Computed values

## (101) intermetallic Sc5RhAg4 surface (space group P4/mmm, no. 123), 6.5 Å thin film
optB88-vdW results
remark: doubtful
density of electronic states g(E) within roughly 0.2 eV on either side of the Fermi level: 1.049 states/eV per atom

## Ca2GaAl2 (space group C2/m), (010) surface, 4.5 Å film
r2SCAN meta-GGA results
mean NN distance: 2.787 Å
film thickness t from the outermost nuclear positions: 2.864 Å
minimum interatomic distance: 2.569 Å

## hafnium vanadium nitride (HfVN2) (space group P4/mmm, no. 123)
HSE06 hybrid DFT results
remark: doubtful: it includes the strain energy of another functional's geometry
HfN–VN mixing energy (Fm-3m endmembers as reference): 76.57 meV/atom

## (010) Ag2GeTe3 surface (space group Cmc2_1, no. 36), 3.8 Å thin film
HSE06 hybrid DFT results
EA: 3.68 eV

## KH4MnO2Cl3 (space group P-1, no. 2), He_{i} (q = 0), 44-site supercell
r²SCAN+rVV10 results
net magnetic moment of the simulation cell (spin only): 20 μ_B
maximum local spin moment: 4.400 μ_B

## scandium indium selenide (ScInSe2) (space group R3m, no. 160)
SevenNet-0 (machine-learned potential) results
minimum optical phonon frequency ω_min at the Γ point (imaginary modes negative): 41.05 cm⁻¹

## Mn2YGeSi, slab cut parallel to the (100) plane, thickness ≈ 8 Å
HSE06 hybrid DFT results
density of electronic states g(E) within roughly 0.2 eV on either side of the Fermi level: 0.375 states/eV per atom
spin polarization near the Fermi level: 16.46 %
maximum local spin moment: 3.838 μ_B

## scandium palladium oxide (Sc3PdO) (space group Cmcm, no. 63), S_{O}, substitution level 1/6
GAM results
remark: doubtful: it includes the strain energy of another functional's geometry
substitution energy: 2.94 eV